Simulation summary

Crystal & Space group & Method & Result \\
\hline
Sr2CoRuO6 & P1 & DFT (r2SCAN) & largest atomic moment 2.71 μB; magnetisation 0.00 T \\
Fe2F7 & Imma & PBE+U & largest atomic moment 4.02 μB; magnetisation 0.08 T; lead of parallel spins over the best other order -62 meV per magnetic atom \\
Mn4FeCr3F20 & P-1 & hybrid DFT (HSE06) & largest atomic moment 4.19 μB; magnetisation 0.76 T; lead of parallel spins over the best other order -19 meV per magnetic atom \\
Co3Rh3Ga2B & P-62m & DFT (r2SCAN) & largest atomic moment 1.61 μB; magnetisation 0.58 T; size of the spin polarisation at Fermi level 30 %; lead of parallel spins over the best other order 8 meV per magnetic atom \\